LaCo₂B₂ (lanthanum cobalt boride) [I4/mmm, no. 139], +0.8% isotropic strain within the (001) plane / r²SCAN / N(E) within ~0.2 eV of EF 0.407 states/eV per atom / energy difference ΔE with respect to the unstrained lattice 1.731 meV/atom / mean biaxial stress (tension positive) 2.676 GPa
HfGeSi₂O₈ [Imm2, no. 44], +1% isotropic strain within the (001) plane / AM05 / hole effective mass (harmonic mean over directions) 1.620 m_e
β-quartz GeO2 [P6222] / PBEsol / wavenumber of the lowest-lying optical phonon at the Brillouin zone centre (negative if imaginary) -109.7 1/cm
3C-carborundum / PBE / calculated VBM–CBM gap 1.36 eV [expt.: band gap = 2.39 eV (3C, 298 K)]
SnGe3S2Se2 [Pm] / PBEsol / CBM effective mass 0.21 m_e
ordered GaTe₀.₅S₀.₅ [R3̄m, no. 166], +1% isotropic strain within the (101̄0) plane / PET-OMat-S (machine-learned potential) / volume 22.4 Å³/atom
magnesium germanium nitride [R3m, no. 160], at 15 gigapascals / PBEsol (remark: doubtful) / minimum first-shell distance around Ge 1.749 angstrom / longest center-to-vertex distance in the Ge coordination polyhedron 1.749 angstrom
MoS2, sheet, +1% biaxial strain in its plane / PBEsol / IP 5.97 eV